First-principles data

HSE06@PBE gives an atomically thin sheet of GeS an ionisation energy of 4.84 eV.
PBEsol gives L10 PdPt (-1% equibiaxial strain in (001)) a lowest Γ-point phonon frequency excluding acoustic modes (imaginary reported as negative) of 146.9 1/cm.
r2SCAN predicts that Ru₄Co₃SrO₁₂ in Im3̄, No. 204 has a maximum atom-resolved spin moment of 1.530 μ_B.
PBEsol predicts that BaSrHf2O6 in P4/mmm (+2% uniaxial strain along [110]) has a hole effective mass m_h* harmonically averaged over directions of 1.216 m0, an energy difference ΔE with respect to the unstrained lattice of 4.376 meV per atom and a uniaxial stress (+ tensile, − compressive) of 4.994 GPa.